SnCaSe2 (space group P4/mmm); LDA (remark: doubtful: the cell and its end members may not have kept one structure); mixing energy relative to SnSe and CaSe in the Fm-3m structure 22.98 meV atom⁻¹